{"formula": "Ag2ScCrO4", "sg": "R-3m", "xc": "r2SCAN+U", "remark": "the magnetic order is undecided", "maximum on-site magnetic moment [μ_B]": 2.52, "volume magnetization μ0M [T]": 0.34, "ferromagnetic stabilization energy relative to the lowest competing magnetic order [meV per magnetic atom]": 0.0}
{"formula": "TiNbMo", "sg": "Pmn21", "xc": "r2SCAN", "net spin moment [μB/atom]": 0.00}
{"formula": "hexagonal TiB2", "xc": "r2SCAN", "B0 [GPa]": 261, "measured": "bulk modulus = 237 GPa"}
{"formula": "RbNbTeO6", "sg": "Imma", "xc": "r2SCAN", "formation enthalpy [eV per atom]": -2.06}
{"formula": "Cs3AuGe4", "sg": "Pmmn", "xc": "r2SCAN+rVV10", "theoretical density [g/cm3]": 5.18, "formation energy with respect to competing phases [meV/atom]": -50, "cohesive energy (E_coh) [eV per atom]": 3.14}
{"formula": "TlScZrS6", "sg": "C2/m", "xc": "HSE06", "calculated lowest direct bandgap [eV]": 1.42}
{"formula": "CrF2", "sg": "C2/c", "xc": "HSE06", "lowering of the HSE06 energy gap when all spins are set parallel [eV]": 0.63, "HSE06 band gap Eg for ferromagnetic ordering [eV]": 3.75}
{"formula": "ThHfTa2C4", "sg": "P6_3/mmc", "case": "no spin", "xc": "r2SCAN", "theoretical density [g/cm3]": 13.20, "cohesive energy (E_coh) [eV per atom]": 8.05, "total density of states (TDOS) at EF [per eV per atom]": 0.271}
{"formula": "stibnite Sb2S3", "sg": "Pnma", "xc": "HSEsol", "calculated lowest direct bandgap [eV]": 1.90, "calculated Eg^SOC [eV]": 1.71, "theoretical density [g/cm3]": 4.66, "formation energy with respect to competing phases [meV/atom]": -66, "measured": "smallest direct gap = 1.72 eV (single crystal, direct, optical absorption), band gap = 1.7 eV (0 K), density = 4.6276 g/cm³ (stibnite, X-ray)"}
{"formula": "ThBC", "sg": "C2/m", "xc": "r2SCAN", "modulus of elasticity in shear [GPa]": 74, "E [GPa]": 188}
{"formula": "baddeleyite-type NbON", "sg": "P21/c", "xc": "r2SCAN", "ion-clamped dielectric constant (r²SCAN)": 9.31}
{"formula": "BaGe2S4", "sg": "C2", "xc": "r2SCAN", "formation enthalpy [eV per atom]": -0.98}